According to r2SCAN, of the electrons alone, monoclinic Bi1 I2 Sb1 Se2 in P21/m has a Δn of 0.779 and a n of 3.081. At the r2SCAN, of the electrons alone, at long wavelengths level, orthorhombic Ba1 Mg1 Se2 in Cmc21 shows a Δn of 0.062 and a n of 2.138.